DFT results

ScBN2 (space group Cm) by PBE+D3(BJ) => DOS within ~0.4 eV of E_F 0.102 states/eV per atom
SnCSi2Se8 (space group P3m1) by PBE+D3(BJ) (remark: doubtful) => DOS within ~0.4 eV of E_F 0.591 states/eV per atom
FeCu3 (space group P4/mmm), -1.2% biaxial strain parallel to (001) by PBEsol => DOS within ~0.4 eV of E_F 0.988 states/eV per atom, highest spin magnetic moment among all atomic sites 2.651 μ_B, E_strain 1.491 meV atom⁻¹, direction-averaged in-plane stress σ_ip (positive for tension) -2.190 GPa
Ga4In2N3Sb3 (space group Cm) by PBEsol+D3(BJ) (remark: doubtful) => DOS within ~0.4 eV of E_F 0.257 states/eV per atom
MoSiC2 (space group P3m1), ordered, space group P3m1, 25% unlike pairs by revPBE => DOS within ~0.4 eV of E_F 0.406 states/eV per atom
indium monoantimonide-IV (space group Cmcm) by PBEsol => DOS within ~0.4 eV of E_F 0.380 states/eV per atom
ZrSSe (space group P3m1) by PBE+D3(BJ) => DOS within ~0.4 eV of E_F 0.272 states/eV per atom
ordered Pd2Ge0.75Si0.25 (space group Pmm2), under an applied pressure of 16 GPa by PBEsol => DOS within ~0.4 eV of E_F 0.407 states/eV per atom
Hf3Mo2WC3N3 (space group P31m), biaxially strained by +2% in the (0001) plane, cell otherwise fixed by PBEsol => DOS within ~0.4 eV of E_F 0.382 states/eV per atom, E_strain 19.00 meV atom⁻¹, direction-averaged in-plane stress σ_ip (positive for tension) 13.48 GPa
TaVN2 (space group P-6) by r2SCAN => DOS within ~0.4 eV of E_F 0.226 states/eV per atom
Ba3Mo2O7 (space group I4/mmm), -2% biaxial strain parallel to (110) by PBEsol => DOS within ~0.4 eV of E_F 0.351 states/eV per atom, E_strain 10.35 meV atom⁻¹, direction-averaged in-plane stress σ_ip (positive for tension) -5.872 GPa
VPt2Si3 (space group Pmc21), +2.4% biaxial strain in the (001) plane, other dimensions held by r2SCAN => DOS within ~0.4 eV of E_F 0.363 states/eV per atom, E_strain 20.93 meV atom⁻¹, direction-averaged in-plane stress σ_ip (positive for tension) 9.268 GPa
ordered NiSi0.25Ge0.75 (space group Pmn21), +3% strain along [001], no Poisson relaxation by LDA => DOS within ~0.4 eV of E_F 0.323 states/eV per atom, uniaxial stress (+ tensile, − compressive) 6.166 GPa
PbRuO3 (space group Imma) by PW91 => DOS within ~0.4 eV of E_F 0.663 states/eV per atom
Hf5Zr2C7 (space group C2/m), -2% biaxial strain parallel to (100) by PBEsol => DOS within ~0.4 eV of E_F 0.148 states/eV per atom, E_strain 17.44 meV atom⁻¹, direction-averaged in-plane stress σ_ip (positive for tension) -11.61 GPa
NbSi2C3 (space group P3m1), -3.6% biaxial strain in the (11-20) plane, other dimensions held by MS2 => DOS within ~0.4 eV of E_F 0.268 states/eV per atom
Sr3Nb2S7 (space group C2/m) by optB88-vdW => DOS within ~0.4 eV of E_F 0.264 states/eV per atom
Rh2P (space group Pnma), on the lattice of Co2P by vdW-DF-C09 => DOS within ~0.4 eV of E_F 0.438 states/eV per atom
Nb3TaC3Si (space group P3m1) by r2SCAN => DOS within ~0.4 eV of E_F 0.410 states/eV per atom
Al2B2N3As (space group P3m1) by TPSS => DOS within ~0.4 eV of E_F 0.098 states/eV per atom
Fe2CoNi (space group Pmm2), +2.4% [001]/[010] shear strain by PBEsol => DOS within ~0.4 eV of E_F 1.132 states/eV per atom, near-E_F spin polarization -23.19 %, highest spin magnetic moment among all atomic sites 2.465 μ_B, E_strain 0.635 meV atom⁻¹, τ 0.760 GPa
Ti3W9Al4 (space group C2), +0.8% biaxial strain parallel to (001) by PBE => DOS within ~0.4 eV of E_F 0.728 states/eV per atom, E_strain 2.664 meV atom⁻¹, direction-averaged in-plane stress σ_ip (positive for tension) 3.588 GPa
MoReS4 (space group P-3m1) by r2SCAN => DOS within ~0.4 eV of E_F 0.434 states/eV per atom
ordered WReS3.5Se0.5 (space group Pm) by PBE+D3(BJ) => DOS within ~0.4 eV of E_F 0.385 states/eV per atom
CoTi2O4 (space group Fd-3m) by PBEsol => DOS within ~0.4 eV of E_F 0.701 states/eV per atom, near-E_F spin polarization -56.71 %, highest spin magnetic moment among all atomic sites 2.099 μ_B
platinum(IV) selenide (space group Pa-3), under an applied pressure of 3 GPa by r2SCAN => DOS within ~0.4 eV of E_F 0.566 states/eV per atom
HfVO4 (space group Pmc21), +0.5% uniaxial strain along [001] by PBE => DOS within ~0.4 eV of E_F 0.191 states/eV per atom, near-E_F spin polarization 82.98 %, highest spin magnetic moment among all atomic sites 1.130 μ_B
Ta5MoN6 (space group P-6m2), biaxially strained by +2.4% in the (0001) plane, cell otherwise fixed by PBEsol => DOS within ~0.4 eV of E_F 0.170 states/eV per atom, E_strain 30.96 meV atom⁻¹, direction-averaged in-plane stress σ_ip (positive for tension) 18.74 GPa
Nb3WO8 (space group P2/m), -1% biaxial strain in the (001) plane by r2SCAN => DOS within ~0.4 eV of E_F 0.400 states/eV per atom, E_strain 2.173 meV atom⁻¹, direction-averaged in-plane stress σ_ip (positive for tension) -2.959 GPa
TiMo2SnS8 (space group C2/m), +0.75% uniaxial strain along [100] by PBEsol => DOS within ~0.4 eV of E_F 0.472 states/eV per atom, E_strain 0.293 meV atom⁻¹, uniaxial stress (+ tensile, − compressive) 0.565 GPa
TaNbO4 (space group Pmmm), +2.4% uniaxial strain along [010] by PBEsol => DOS within ~0.4 eV of E_F 0.399 states/eV per atom, uniaxial stress (+ tensile, − compressive) 11.05 GPa
ordered Hf0.5Zr0.5ReSi (space group P-62m) by PBE => DOS within ~0.4 eV of E_F 0.261 states/eV per atom